First-principles data

At the HSE06+rVV10 on r2SCAN+rVV10 geometries level, lone sodium adatom on suspended monolayer 1H-MoS2 with one Mo and three of its coordinating S atoms missing, cut from the upper surface (remark: not checked against measurements) shows a penetration barrier from above, relative to the landing site of 1.57 eV and an Ea for penetration of the sheet from below, from the landing site of 1.58 eV.
At the r2SCAN+rVV10 with HSE06 band edges level, the Na_Mo defect in 3R-molybdenum(IV) sulfide (under the most favourable growth conditions for the dopant, Δμ_Na = -1.89 eV and Δμ_Mo = -2.72 eV relative to the elemental phases) (remark: an unsure finite-size correction; not checked against measurements) shows a formation energy at the VBM for charge state -3 of 7.25 eV.
At the CCSD(T)//ωB97X-D3(BJ) level, the (CH3)2CHNHC(CH3)2 + H⁺ + 2e⁻ channel in the electron ionization of gas-phase HNiPr2 (parent molecule: diisopropylamine) shows a thermochemical threshold at 0 K of 17.43 eV.
At the B2GP-PLYP-D3(BJ)//ωB97X-D3(BJ) level, gaseous TaCl5(PH3) (name: pentachloro(phosphine)tantalum) (remark: not checked against measurements) shows an IP_vert of 10.41 eV, an EA_v of 1.95 eV, an EA_adiab of 2.28 eV and an anion VDE of 2.61 eV.
At the r2SCAN+rVV10 level, a free-standing (101) film of 5 cation layers cut from tetragonal (P42/nmc) Hf0.5Zr0.5O2 (indexed on a 3.6 × 3.6 × 5.2 Å cell, Hf and Zr in alternate planes, with 3 HCl taken up on each face per 45 Å² cell) (remark: not checked against measurements; it may have no barrier to the lower form; sensitive to the arrangement of H; only metastable) shows a bulk-referenced out-of-plane strain between cation planes 1 and 2 (labeled from the higher-vacuum-level side) of 3.3 %, a bulk-referenced out-of-plane strain between cation planes 2 and 3 (labeled from the higher-vacuum-level side) of 1.3 %, a bulk-referenced out-of-plane strain between cation planes 3 and 4 (labeled from the higher-vacuum-level side) of 1.6 % and a bulk-referenced out-of-plane strain between cation planes 4 and 5 (labeled from the higher-vacuum-level side) of 2.8 %.
According to r2SCAN-D4/SMD//B3LYP-D4 with no outer waters, the aqueous conversion of [Fe(C2H8NO)2(OH)2(H2O)2]³⁺ (octahedral, sextet, ligand bound by 2 alcohol OH, protonated at amine N ×2 and coordinated alcohol O ×2) to [Fe(C2H7NO)2(H2O)3]³⁺ (octahedral, sextet, ligand bound by 1 alcohol O, 1 alcohol OH and 1 amine N, protonated at amine N and coordinated alcohol O) (balanced by liquid water; ligand, in any protonation state: ethanolamine) (remark: not checked against measurements) has a standard Gibbs free energy change at 25 °C of 1.5 kJ/mol.
At the LAK with a full core hole on r2SCAN geometries level, an O atom (neighbours Ga at 1.89 Å (which has 4 O), Zn at 1.97 Å (4 O), Ga at 2.01 Å (5 O), In at 2.23 Å (5 O); 3.13 Å from the defect) at an O vacancy (charge +2; the missing O was bonded to 2 In and 1 Zn; nearest metals In at 2.2 Å, In at 2.5 Å, Zn at 2.7 Å, Ga at 3.4 Å and Ga at 3.5 Å) in amorphous indium gallium zinc oxide with an atomic ratio of In:Ga:Zn = 1:3:2 (1 eV line broadening, absolute energy scale set by the measured peak of ZnO) (remark: not checked against measurements; a learned potential made the glass; includes a lasting rearrangement of the glass) shows a maximum cross-section σ_max of the 1st of 2 O K-edge absorption peaks of 1.13 Mb and an O K-edge absorption cross section at the 2nd of 2 peaks of 0.63 Mb.
According to rev-vdW-DF2, Si(CH3)(N(C(CH3)(NCH3))(CH3))(ads) on nickel (111) (remark: this method missed its lab check) has a formation energy with CH4(g), NH3(g), SiH4(g) and H2(g) as reference species of 2.11 eV.
At the B2GP-PLYP-D3(BJ)//ωB97X-D3(BJ) level, the gas-phase ion-pair dissociation e⁻ + W(CF3)Cl5 → W(CF3)Cl4⁺ + Cl⁻ + e⁻ (remark: not checked against measurements) shows a thermochemical threshold at 0 K of 7.14 eV.
At the r2SCAN level, H at the Σ9 (221)[1-10] symmetric tilt grain boundary in fcc Rh (substituting for Rh 1.0 Å from the boundary plane, one solute atom per 0.87 nm²) (remark: this method missed its lab check; the solute relaxes over 1 Å off that site) shows a ΔE_seg from a bulk Rh interstitial site (negative = attractive) of 0.97 eV.
According to PW6B95-D3(BJ)//ωB97X-D3(BJ), the gas-phase conversion of TaBr5 to Ta(NH2NH)Br4 via protonolysis by N2H4 with release of HBr (remark: the same calculation in ωB97M-V missed its lab check on activation energies) has a relative enthalpy ΔH of the singlet TS in step 1 of 2 at 298 K (separated reactants as zero) of -27.8 kJ/mol.
According to ωB97M-V//ωB97X-D3(BJ), gaseous MoCl3(OMe)⁻ (anion of: trichloro(methoxo)molybdenum) has a GS spin multiplicity of 4.